reaction of Si(CH3)2(NH2)–NHSiH3 (model compound for SiCN) with HF and the H3O⁺ ion that cleaves the Si–N linkage in water, associative route in 1 M pre-associated etchant with 3 extra explicit solvent waters by LC-ωPBE-D3(BJ)/SMD//B3LYP-D4 (remark: this method missed its lab check) -> ΔGRC relative to isolated reactants (T = 25 °C) -43.1 kJ mol⁻¹, relative Gibbs energy of TS1 (Si-F bond forming and H transfer, 25 °C, separated reactants taken as zero) -14.2 kJ mol⁻¹, Gibbs energy change from the separated reactants to the first intermediate (adduct) at 25 °C -41.4 kJ mol⁻¹, free energy of intermediate 2 (an adduct) with respect to the isolated reactants at 25 °C -73.7 kJ mol⁻¹, ΔG(separated reactants → Si-N cleavage TS3) at 25 °C -50.1 kJ mol⁻¹, free energy of the product complex with respect to the isolated reactants at 25 °C -93.4 kJ mol⁻¹
the aqueous cleavage of the Si-O bond of Si(CH3)3-OSi(OH)3 (a cluster model of a silylated oxide or low-k film) by NH2OH (by its O), 3 further explicit waters, etchant at 1 mol/L, direct path with no adduct by PBE0-D3(BJ)/SMD//B3LYP-D4 (remark: this method missed its lab check) -> ΔGRC relative to isolated reactants (T = 25 °C) 11.7 kJ mol⁻¹, Gibbs energy of the transition state relative to the separated reactants (Si-O forms and Si-O breaks, 25 °C) 121.4 kJ/mol, free energy of the product complex with respect to the isolated reactants at 25 °C 34.8 kJ mol⁻¹
aqueous cleavage of the Si-O bond of Si(CH2NH2)(OH)2-OSiH3 (a cluster model of a low-k film or a silane's monolayer) by water (helped by H3PO4), with 3 extra explicit water molecules and 1 M etchant, via an associative route by ωB97M-V/C-PCM//B3LYP-D4 (remark: this method missed its lab check) -> ΔGRC relative to isolated reactants (T = 25 °C) -63.3 kJ mol⁻¹, Gibbs energy of activation Δ‡G for TS1 measured from the isolated reactants (formation of the Si-O bond, 25 °C) -25.9 kJ mol⁻¹, Gibbs energy change from the separated reactants to the first intermediate (adduct) at 25 °C -26.1 kJ mol⁻¹, TS2 free energy referenced to the free reactants (H-transfer step, T = 25 °C) -11.4 kJ mol⁻¹, free energy of intermediate 2 (an adduct) with respect to the isolated reactants at 25 °C -21.6 kJ mol⁻¹, free energy of the third transition state (Si-O bond breaking with hydrogen transfer) with respect to the isolated reactants at 25 °C -15.4 kJ mol⁻¹
aqueous-phase scission of the germanium–tin bond in GeF3-SnH3 (a molecular model for GeSn) by the OH⁻ ion, with 3 extra explicit water molecules and 1 M etchant, via an associative route by r2SCAN-D4/SMD//B3LYP-D4 (remark: this method missed its lab check) -> ΔGRC relative to isolated reactants (T = 25 °C) 31.0 kJ mol⁻¹, Gibbs energy change from the separated reactants to the first intermediate (adduct) at 25 °C -54.0 kJ mol⁻¹, Gibbs energy of the second transition state relative to the separated reactants (Ge-O forms and Ge-Sn breaks, 25 °C) 34.3 kJ/mol, Gibbs energy of the 2nd intermediate with respect to the infinitely separated reactants at 25 °C (bond ruptured, new group attached to the centre) 23.6 kJ mol⁻¹, free energy of the H-transfer transition state TS3 relative to the isolated reactants at 25 °C 20.6 kJ mol⁻¹, Gibbs free energy of intermediate 3 (bond cleaved, new group on the central atom) relative to the separated reactants at 25 °C 21.8 kJ mol⁻¹
the aqueous cleavage of the Si-O bond of SiH(OSiH3)2-OSiH3 (a cluster model of hydrogen silsesquioxane) by water (helped by H3PO4), 3 further explicit waters, etchant at 1 mol/L, associative path by ωB97M-V/SMD//B3LYP-D4 (remark: this method missed its lab check) -> ΔGRC relative to isolated reactants (T = 25 °C) 28.1 kJ mol⁻¹, Gibbs energy of activation Δ‡G for TS1 measured from the isolated reactants (formation of the Si-O bond, 25 °C) 68.8 kJ mol⁻¹, ΔG(INT) vs. separated reactants (adduct, 25 °C) 67.6 kJ mol⁻¹, Gibbs energy change from the separated reactants to transition state 2 (Si–O bond scission accompanied by 2 hydrogen transfers) at 25 °C 81.1 kJ mol⁻¹, free energy of the product complex with respect to the isolated reactants at 25 °C 31.0 kJ mol⁻¹
the aqueous cleavage of the Hf-N bond of Hf(OH)3-NH2 (a cluster model of the oxidised surface of a nitride of Hf) by F⁻, 3 further explicit waters, etchant at 1 mol/L, a path on which the metal first binds the new group by LC-ωPBE-D3(BJ)/SMD//B3LYP-D4 (remark: this method missed its lab check; includes the metal's uptake of water; the metal may hold too few waters) -> ΔGRC relative to isolated reactants (T = 25 °C) -103.5 kJ mol⁻¹, Gibbs energy of activation Δ‡G for TS1 measured from the isolated reactants (formation of the Hf-F bond, 25 °C) -71.0 kJ mol⁻¹, ΔG of the intermediate vs. separated reactants (bond intact, new ligand other than H2O on the metal, 25 °C) -140.2 kJ mol⁻¹, relative free energy of TS2 at 25 °C (Hf-N cleavage, separated reactants taken as zero) -91.8 kJ mol⁻¹, free energy of the product complex with respect to the isolated reactants at 25 °C -124.1 kJ mol⁻¹
aqueous cleavage of the Si-C bond of Si(OH)3-CH2SiH3 (a cluster model of SiC or SiCO) by F⁻ with NH4⁺, associative route in 1 M pre-associated etchant with 3 extra explicit solvent waters by PBE0-D3(BJ)/SMD//B3LYP-D4 (remark: this method missed its lab check) -> ΔGRC relative to isolated reactants (T = 25 °C) 10.4 kJ mol⁻¹, Gibbs energy of activation Δ‡G for TS1 measured from the isolated reactants (formation of the Si-F bond, 25 °C) 53.4 kJ mol⁻¹, ΔG(INT) vs. separated reactants (adduct, 25 °C) 39.1 kJ mol⁻¹, relative free energy of TS2 at 25 °C (Si-C cleavage and H transfer, separated reactants taken as zero) 134.4 kJ mol⁻¹, free energy of the product complex with respect to the isolated reactants at 25 °C -57.8 kJ mol⁻¹
the aqueous cleavage of the In-O bond of In(OH)2(H2O)-OIn(OH)2(H2O) (a cluster model of In2O3) by OH⁻, 3 further explicit waters, etchant at 1 mol/L, hydrolysis by LC-ωPBE-D3(BJ)/SMD//B3LYP-D4 (remark: this method missed its lab check; includes the metal's uptake of water; the metal may hold too few waters; forms with a further bridge, which can be much lower, were left out) -> ΔGRC relative to isolated reactants (T = 25 °C) -50.1 kJ mol⁻¹, Gibbs energy of activation Δ‡G from separated reactants (indium–oxygen bond cleavage, T = 25 °C) -27.7 kJ mol⁻¹, free energy of the product complex with respect to the isolated reactants at 25 °C -33.7 kJ mol⁻¹
aqueous-phase scission of the hafnium–oxygen bond in Hf(OH)3-OHf(OH)3 (a molecular model for HfO2) by the OH⁻ ion, 4 more waters included explicitly, 1 mol dm⁻³ etchant, proceeds by hydrolysis by r2SCAN-D4/SMD//B3LYP-D4 (remark: this method missed its lab check; includes the metal's uptake of water; the metal may hold too few waters; forms with a further bridge, which can be much lower, were left out) -> ΔGRC relative to isolated reactants (T = 25 °C) -107.5 kJ mol⁻¹, Gibbs energy of activation Δ‡G from separated reactants (hafnium–oxygen bond cleavage, T = 25 °C) -62.2 kJ mol⁻¹, free energy of the product complex with respect to the isolated reactants at 25 °C -91.7 kJ mol⁻¹
acidic hydrolysis of Si(SiH3)3–Br (a cluster model for Si after halogen-based etching) at its Si–Br bond by H3O⁺ in water, with 3 extra explicit water molecules and 1 M etchant, via an associative route by r2SCAN-D4/SMD//B3LYP-D4 (remark: this method missed its lab check; a structure keeps a stray imaginary mode; probably too high, as the hydronium must stay beside the bond) -> ΔGRC relative to isolated reactants (T = 25 °C) 34.1 kJ mol⁻¹
aqueous cleavage of the Si-Br bond of Si(SiH3)3-Br (a cluster model of silicon after a halogen's etch) by HO2⁻ (keeping its O-O bond), with 3 extra explicit water molecules and 1 M etchant, via an associative route by LC-ωPBE-D3(BJ)/SMD//B3LYP-D4 (remark: this method missed its lab check) -> ΔGRC relative to isolated reactants (T = 25 °C) 35.4 kJ mol⁻¹, ΔG(INT) vs. separated reactants (adduct, 25 °C) 5.7 kJ mol⁻¹, ΔG(TS2, Si–Br cleavage + H transfer) vs. separated reactants at 25 °C 11.5 kJ mol⁻¹, free energy of the product complex with respect to the isolated reactants at 25 °C -57.9 kJ mol⁻¹
cleavage of the Si-O bond in the hydrogen silsesquioxane model cluster SiH(OSiH3)2-OSiH3 by aqueous OH⁻, with 3 extra explicit water molecules and 1 M etchant, via an associative route by PBE0-D3(BJ)/SMD//B3LYP-D4 (remark: this method missed its lab check) -> ΔGRC relative to isolated reactants (T = 25 °C) 44.3 kJ mol⁻¹, relative Gibbs energy of TS1 (Si-O bond forming and H transfer, 25 °C, separated reactants taken as zero) 44.0 kJ mol⁻¹, ΔG(INT) vs. separated reactants (adduct, 25 °C) 8.5 kJ mol⁻¹, relative free energy of TS2 at 25 °C (Si-O cleavage, separated reactants taken as zero) 32.0 kJ mol⁻¹, free energy of the product complex with respect to the isolated reactants at 25 °C -10.3 kJ mol⁻¹
scission of the Si-N bond of Si(OH)3-NH2 (a Si3N4 model cluster) by OH⁻ in aqueous solution, 1 further explicit water, etchant at 1 mol/L, associative path by PBE0-D3(BJ)/SMD//B3LYP-D4 (remark: this method missed its lab check; with so few waters the separated reactants lie too high, so the etchant seems too reactive) -> ΔGRC relative to isolated reactants (T = 25 °C) -21.9 kJ mol⁻¹, relative Gibbs energy of TS1 (Si-O bond forming and H transfer, 25 °C, separated reactants taken as zero) 30.8 kJ mol⁻¹, Gibbs energy change from the separated reactants to the first intermediate (adduct) at 25 °C -0.3 kJ mol⁻¹, TS2 free energy referenced to the free reactants (H-transfer step, T = 25 °C) 7.5 kJ mol⁻¹, free energy of intermediate 2 (an adduct) with respect to the isolated reactants at 25 °C -4.6 kJ mol⁻¹, relative free energy ΔG of the adduct INT3 at 25 °C with the separated reactants as reference -7.2 kJ mol⁻¹
SiF-Si + HF2⁻ reaction in water (Si–Si cleavage, (111)-like corner of the H-capped Si10 cage), with 3 extra explicit water molecules and 1 M etchant, via an associative route by PBE0-D3(BJ)/SMD//B3LYP-D4 (remark: this method missed its lab check) -> ΔGRC relative to isolated reactants (T = 25 °C) 29.6 kJ mol⁻¹, Gibbs energy of activation Δ‡G for TS1 measured from the isolated reactants (formation of the Si-F bond, 25 °C) 52.6 kJ mol⁻¹, Gibbs energy change from the separated reactants to the first intermediate (adduct) at 25 °C 39.9 kJ mol⁻¹, Gibbs energy of the 2nd intermediate with respect to the infinitely separated reactants at 25 °C (bond ruptured, new group attached to the centre) 70.5 kJ mol⁻¹, ΔG‡ of TS3 (step with 2 H transfers) with respect to the separated reactants at 25 °C 89.5 kJ mol⁻¹, free energy of the product complex with respect to the isolated reactants at 25 °C -48.7 kJ mol⁻¹
aqueous Si-N scission with F⁻ as the etching species (Si(OH)3-NHBH2 cluster for SiBN), with 3 extra explicit water molecules and 1 M etchant, via an associative route by PBE0-D3(BJ)/SMD//B3LYP-D4 (remark: this method missed its lab check) -> ΔGRC relative to isolated reactants (T = 25 °C) 5.0 kJ mol⁻¹, Gibbs energy of activation Δ‡G for TS1 measured from the isolated reactants (formation of the Si-F bond, 25 °C) 44.2 kJ mol⁻¹, ΔG(INT) vs. separated reactants (adduct, 25 °C) 32.9 kJ mol⁻¹, ΔG(TS2, Si–N cleavage + H transfer) vs. separated reactants at 25 °C 92.5 kJ mol⁻¹, free energy of the product complex with respect to the isolated reactants at 25 °C -17.8 kJ mol⁻¹
the aqueous cleavage of the Si-N bond of Si(NHSiH3)2F-NHSiH3 (a cluster model of silicon nitride) by OH⁻ with N(CH3)4⁺, 3 further explicit waters, etchant at 1 mol/L, its parts already together, associative path by PBE0-D3(BJ)/SMD//B3LYP-D4 (remark: this method missed its lab check) -> ΔGRC relative to isolated reactants (T = 25 °C) 17.9 kJ mol⁻¹, Gibbs energy of activation Δ‡G for TS1 measured from the isolated reactants (formation of the Si-O bond, 25 °C) 37.9 kJ mol⁻¹, Gibbs energy change from the separated reactants to the first intermediate (adduct) at 25 °C -11.7 kJ mol⁻¹, free energy of intermediate 2 (an adduct) with respect to the isolated reactants at 25 °C 16.1 kJ mol⁻¹, free energy of the third transition state (Si-N bond breaking with hydrogen transfer) with respect to the isolated reactants at 25 °C 18.9 kJ mol⁻¹, free energy of the product complex with respect to the isolated reactants at 25 °C -34.5 kJ mol⁻¹
Ge–O bond cleavage in Ge(OH)3-OGeH3 (a cluster model of GeO2) by HCl in aqueous solution, associative route in 1 M pre-associated etchant with 3 extra explicit solvent waters by r2SCAN-D4/SMD//B3LYP-D4 (remark: this method missed its lab check) -> ΔGRC relative to isolated reactants (T = 25 °C) 6.8 kJ mol⁻¹, relative Gibbs energy of TS1 (Ge-Cl bond forming and H transfer, 25 °C, separated reactants taken as zero) 7.6 kJ mol⁻¹, ΔG(INT) vs. separated reactants (adduct, 25 °C) 12.2 kJ mol⁻¹, relative free energy of TS2 at 25 °C (Ge-O cleavage, separated reactants taken as zero) 31.5 kJ mol⁻¹, free energy of the product complex with respect to the isolated reactants at 25 °C 19.8 kJ mol⁻¹
reaction of the silicon oxynitride model cluster Si(OSiH3)2(NH2)-NHSiH3 with HF in water to break the Si–N bond, with 3 extra explicit water molecules and 1 M etchant, via an associative route by LC-ωPBE-D3(BJ)/SMD//B3LYP-D4 (remark: this method missed its lab check) -> ΔGRC relative to isolated reactants (T = 25 °C) 12.8 kJ mol⁻¹, Gibbs energy of activation Δ‡G for TS1 measured from the isolated reactants (formation of the Si-F bond, 25 °C) 24.7 kJ mol⁻¹, Gibbs energy change from the separated reactants to the first intermediate (adduct) at 25 °C -26.8 kJ mol⁻¹, Gibbs free energy of TS2 (Si–O bond formation) relative to the separated reactants at 25 °C 18.2 kJ mol⁻¹, free energy of intermediate 2 (an adduct) with respect to the isolated reactants at 25 °C 8.2 kJ mol⁻¹, ΔG‡ of TS3 (step with 2 H transfers) with respect to the separated reactants at 25 °C 19.6 kJ mol⁻¹
Al–O bond cleavage in AlF2(H2O)-OAl(OH)2(H2O) (a cluster model of Al2O3) by HCl in aqueous solution, microsolvated by 3 additional H2O, c(preassociated etchant) = 1 mol/L, entering ligand first adds to the metal center by ωB97M-V/SMD//B3LYP-D4 (remark: this method missed its lab check; includes the metal's uptake of water; the metal may hold too few waters; forms with a further bridge, which can be much lower, were left out) -> ΔGRC relative to isolated reactants (T = 25 °C) -41.1 kJ mol⁻¹, Gibbs energy of activation Δ‡G for TS1 measured from the isolated reactants (formation of the Al-Cl bond, 25 °C) -13.0 kJ mol⁻¹, ΔG of the intermediate vs. separated reactants (bond intact, new ligand other than H2O on the metal, 25 °C) -33.6 kJ mol⁻¹, relative free energy of TS2 at 25 °C (Al-O cleavage, separated reactants taken as zero) 3.5 kJ mol⁻¹, free energy of the product complex with respect to the isolated reactants at 25 °C -2.8 kJ mol⁻¹
Zr–O bond cleavage in Zr(OH)3-OZr(OH)3 (a cluster model of ZrO2) by HBr in aqueous solution, microsolvated by 3 additional H2O, c(preassociated etchant) = 1 mol/L, entering ligand first adds to the metal center by r2SCAN-D4/SMD//B3LYP-D4 (remark: this method missed its lab check; includes the metal's uptake of water; the metal may hold too few waters; forms with a further bridge, which can be much lower, were left out) -> ΔGRC relative to isolated reactants (T = 25 °C) -88.1 kJ mol⁻¹, Gibbs energy of activation Δ‡G for TS1 measured from the isolated reactants (formation of the Zr-Br bond, 25 °C) -61.6 kJ mol⁻¹, ΔG of the intermediate vs. separated reactants (bond intact, new ligand other than H2O on the metal, 25 °C) -100.1 kJ mol⁻¹, relative free energy of TS2 at 25 °C (Zr-O cleavage, separated reactants taken as zero) -54.9 kJ mol⁻¹, free energy of the product complex with respect to the isolated reactants at 25 °C -64.0 kJ mol⁻¹
SiGe oxide etching by OH⁻(aq) (cluster SiF3-OGe(OH)3, Si-O bond broken), with 3 extra explicit water molecules and 1 M etchant, via an associative route by ωB97M-V/C-PCM//B3LYP-D4 (remark: this method missed its lab check) -> ΔGRC relative to isolated reactants (T = 25 °C) -27.9 kJ mol⁻¹, relative Gibbs energy of TS1 (Si-O bond forming and H transfer, 25 °C, separated reactants taken as zero) -15.7 kJ mol⁻¹, Gibbs energy change from the separated reactants to the first intermediate (adduct) at 25 °C -98.9 kJ mol⁻¹, Gibbs free energy of TS2 (Si–O bond formation) relative to the separated reactants at 25 °C -64.0 kJ mol⁻¹, free energy of intermediate 2 (an adduct) with respect to the isolated reactants at 25 °C -62.0 kJ mol⁻¹, ΔG‡ of TS3 (step with 3 H transfers) with respect to the separated reactants at 25 °C -31.8 kJ mol⁻¹
HF-induced splitting of the Si–N bond in a water-solvated silicon nitride cluster (Si(NH2)2F-NHSiH3), with 2 extra explicit water molecules and 1 M etchant, via an associative route by ωB97M-V/SMD//B3LYP-D4 (remark: this method missed its lab check) -> ΔGRC relative to isolated reactants (T = 25 °C) 22.7 kJ mol⁻¹, Gibbs energy change from the separated reactants to the first intermediate (adduct) at 25 °C -51.3 kJ mol⁻¹, ΔG(TS2) vs. separated reactants (Si–O formation, 2 H transfers, 25 °C) 8.9 kJ mol⁻¹, free energy of intermediate 2 (an adduct) with respect to the isolated reactants at 25 °C -84.5 kJ mol⁻¹, relative free energy ΔG of the adduct INT3 at 25 °C with the separated reactants as reference -31.5 kJ mol⁻¹, G_rel of the 4th TS (H transfer, 25 °C, zero at separated reactants) -29.9 kJ mol⁻¹
the aqueous cleavage of the Si-Si bond of Si(SiH3)2(OH)-SiH3 (a cluster model of silicon) by water (helped by F⁻), 3 further explicit waters, etchant at 1 mol/L, direct path with no adduct by LC-ωPBE-D3(BJ)/SMD//B3LYP-D4 (remark: this method missed its lab check) -> ΔGRC relative to isolated reactants (T = 25 °C) 18.3 kJ mol⁻¹, Gibbs energy of activation Δ‡G at 25 °C for step 1 (silicon–oxygen bond formation, silicon–silicon bond cleavage and hydrogen transfer) referenced to the separated reactants 102.0 kJ mol⁻¹, ΔG(separated reactants → intermediate) at 25 °C, with the bond cleaved and a new substituent on the central atom 86.0 kJ mol⁻¹, TS2 free energy referenced to the free reactants (H-transfer step, T = 25 °C) 88.2 kJ mol⁻¹, free energy of the product complex with respect to the isolated reactants at 25 °C -55.5 kJ mol⁻¹
aqueous cleavage of the Si-Si bond of SiF-Si under the dimer of a nine-atom cage cut from Si(100) and capped with H (a cluster model of silicon) by HF, with 3 extra explicit water molecules and 1 M etchant, via an associative route by ωB97M-V/C-PCM//B3LYP-D4 (remark: this method missed its lab check) -> ΔGRC relative to isolated reactants (T = 25 °C) 37.0 kJ mol⁻¹, relative Gibbs energy of TS1 (Si-F bond forming and H transfer, 25 °C, separated reactants taken as zero) 63.0 kJ mol⁻¹, ΔG(INT) vs. separated reactants (adduct, 25 °C) 60.7 kJ mol⁻¹, G(TS2) − G(separated reactants) for Si–Si cleavage with H transfer at 25 °C 96.7 kJ mol⁻¹, free energy of the product complex with respect to the isolated reactants at 25 °C -75.8 kJ mol⁻¹
aqueous reaction in which water, with the aid of HF, breaks the Si-F bond on post-halogen-etch silicon (modeled as the cluster Si(SiH3)3-F), with 3 extra explicit water molecules and 1 M etchant, via an associative route by ωB97M-V/C-PCM//B3LYP-D4 (remark: this method missed its lab check) -> ΔGRC relative to isolated reactants (T = 25 °C) 33.3 kJ mol⁻¹, ΔG(INT) vs. separated reactants (adduct, 25 °C) 48.4 kJ mol⁻¹, ΔG(TS2, Si–F cleavage + H transfer) vs. separated reactants at 25 °C 80.1 kJ mol⁻¹, free energy of the product complex with respect to the isolated reactants at 25 °C 59.8 kJ mol⁻¹
aqueous reaction Si(OH)3-OH + H2F3⁻ (Si–O bond scission), with 3 extra explicit water molecules and 1 M etchant, via an associative route by DLPNO-CCSD(T)/CBS//B3LYP-D4 plus ωB97M-V/SMD solvation (remark: this method missed its lab check) -> ΔGRC relative to isolated reactants (T = 25 °C) 24.0 kJ mol⁻¹, relative Gibbs energy of TS1 (Si-F bond forming and H transfer, 25 °C, separated reactants taken as zero) 48.3 kJ mol⁻¹, ΔG(INT) vs. separated reactants (adduct, 25 °C) 13.7 kJ mol⁻¹, relative free energy of TS2 at 25 °C (Si-O cleavage, separated reactants taken as zero) 20.2 kJ mol⁻¹, free energy of the product complex with respect to the isolated reactants at 25 °C -13.4 kJ mol⁻¹
H2O2-mediated oxidation of the SiGe model compound Si(GeH3)3–H at the Si–H bond in water, multistep oxidation in 1 M etchant with 3 extra explicit solvent waters by r2SCAN-D4/SMD//B3LYP-D4 (remark: this method missed its lab check) -> ΔGRC relative to isolated reactants (T = 25 °C) 27.2 kJ mol⁻¹, ΔG(INT) vs. separated reactants (adduct, 25 °C) 87.9 kJ mol⁻¹, Gibbs free energy change from the free reactants to the second transition state (H–O bond forms as the Si–H and O–O bonds break) at 25 °C 102.2 kJ mol⁻¹, free energy of the product complex with respect to the isolated reactants at 25 °C -384.6 kJ mol⁻¹
aqueous cleavage of the Si-H bond of Si(OSiH3)(SiH3)(OH)-H (a cluster model of silicon with oxygen) by F⁻, with 3 extra explicit water molecules and 1 M etchant, via an associative route by LC-ωPBE-D3(BJ)/SMD//B3LYP-D4 (remark: this method missed its lab check) -> ΔGRC relative to isolated reactants (T = 25 °C) 29.4 kJ mol⁻¹, Gibbs energy of activation Δ‡G for TS1 measured from the isolated reactants (formation of the Si-F bond, 25 °C) 45.7 kJ mol⁻¹, ΔG(INT) vs. separated reactants (adduct, 25 °C) 30.1 kJ mol⁻¹, G(TS2) − G(separated reactants) for Si–H cleavage with 2 H transfers at 25 °C 76.1 kJ mol⁻¹, free energy of the product complex with respect to the isolated reactants at 25 °C -62.3 kJ mol⁻¹
Si-C bond scission in SiF3-CH3 (low-k SiCOH cluster model) by aqueous OH⁻ in the presence of N(CH3)4⁺, associative route in 1 M pre-associated etchant with 3 extra explicit solvent waters by PBE0-D3(BJ)/SMD//B3LYP-D4 (remark: this method missed its lab check) -> ΔGRC relative to isolated reactants (T = 25 °C) 35.0 kJ mol⁻¹, relative Gibbs energy of TS1 (Si-O bond forming and H transfer, 25 °C, separated reactants taken as zero) 41.9 kJ mol⁻¹, ΔG(INT) vs. separated reactants (adduct, 25 °C) -44.9 kJ mol⁻¹, Gibbs energy of the second transition state relative to the separated reactants (Si-O forms, Si-C breaks and H transfer, 25 °C) 97.7 kJ/mol, free energy of the product complex with respect to the isolated reactants at 25 °C -139.3 kJ mol⁻¹
oxidation reaction of Si(GeH3)(OH)2-GeH3 (cluster representation of SiGe) at its Si–Ge bond with the aqueous H2O2/F⁻ system, multi-step oxidation pathway, 3 extra explicit waters, 1 mol L⁻¹ pre-associated etchant by ωB97M-V/C-PCM//B3LYP-D4 (remark: this method missed its lab check) -> ΔGRC relative to isolated reactants (T = 25 °C) 4.0 kJ mol⁻¹, Gibbs energy of activation Δ‡G for TS1 measured from the isolated reactants (formation of the Si-F bond, 25 °C) 29.8 kJ mol⁻¹, Gibbs energy change from the separated reactants to the first intermediate (adduct) at 25 °C 12.5 kJ mol⁻¹, Gibbs energy of the 2nd intermediate with respect to the infinitely separated reactants at 25 °C (bond ruptured, new group attached to the centre) -6.8 kJ mol⁻¹, Gibbs energy of the third transition state relative to the separated reactants (Ge-O forms, O-O breaks and 2 H transfers, 25 °C) 42.1 kJ/mol, free energy of the product complex with respect to the isolated reactants at 25 °C -457.1 kJ mol⁻¹
the aqueous cleavage of the Si-Ge bond of Si(OSiH3)3-GeH3 (a cluster model of SiGe under its native oxide) by water, 3 further explicit waters, in pure water, associative path by PBE0-D3(BJ)/SMD//B3LYP-D4 (remark: this method missed its lab check) -> ΔGRC relative to isolated reactants (T = 25 °C) 25.5 kJ mol⁻¹, Gibbs energy of activation Δ‡G for TS1 measured from the isolated reactants (formation of the Si-O bond, 25 °C) 56.2 kJ mol⁻¹, Gibbs energy change from the separated reactants to the first intermediate (adduct) at 25 °C 54.2 kJ mol⁻¹, ΔG(TS2, Si–Ge cleavage + H transfer) vs. separated reactants at 25 °C 94.9 kJ mol⁻¹, Gibbs energy of the 2nd intermediate with respect to the infinitely separated reactants at 25 °C (bond ruptured, new group attached to the centre) 52.5 kJ mol⁻¹, free energy of the product complex with respect to the isolated reactants at 25 °C -72.2 kJ mol⁻¹
aqueous cleavage of the Ga-O bond of [Ga(OH)3-OSi(OH)3]⁻ (a cluster model of a silicate of Ga) by H2O2 (keeping its O-O bond), 3 extra explicit H2O, [etchant] = 1 M, incoming ligand coordinates to the metal first by ωB97M-V/SMD//B3LYP-D4 (remark: this method missed its lab check; includes the metal's uptake of water; the metal may hold too few waters; forms with a further bridge, which can be much lower, were left out) -> ΔGRC relative to isolated reactants (T = 25 °C) -0.1 kJ mol⁻¹, relative Gibbs energy of TS1 (Ga-O bond forming and H transfer, 25 °C, separated reactants taken as zero) 56.4 kJ mol⁻¹, ΔG of the first intermediate (bond unbroken, new non-aqua ligand on the metal) vs. separated reactants at 25 °C 6.8 kJ mol⁻¹, ΔG‡ of TS2 (2 H transfers) measured from the separated reactants at 25 °C 66.8 kJ mol⁻¹, free energy of intermediate 2, with the bond unbroken and a new non-aqua ligand on the metal centre, relative to the isolated reactants at 25 °C 39.2 kJ mol⁻¹, ΔG(separated reactants → Ga-O cleavage TS3) at 25 °C 44.5 kJ mol⁻¹